First-principles data

Compound	Space group	Case	Method	Result
B2Mn2Rh	Cmmm, orthorhombic	+3% shear strain between [010] and [001]	PBEsol	magnetic moment 0.8 Bohr magnetons per atom
MgCN2	P63/mmc	-1.2% uniaxial strain along [1-100]	HSE06	theoretical band gap 4.9 eV
ordered GaAs0.8P0.2	Imm2, orthorhombic	-	HSE06	formation energy -0.5 eV atom⁻¹
MgCdSn2O6	Pm	-	r2SCAN	CBM effective mass 0.29 m_0